Ca3PbCu4As4F4 in I4mm, No. 107 was studied in r2SCAN, where its D(E) averaged from about 0.4 eV below to about 0.4 eV above EF equals 0.381 states/eV per atom.